InGaSb₂Se₂Te₄ (Pm); rVV10 (remark: doubtful: the cell and its end members may not have kept one structure); energy of mixing ΔE_mix (reference states: InSbSeTe₂ and GaSbSeTe₂, both in space group R3m): 14.57 meV/atom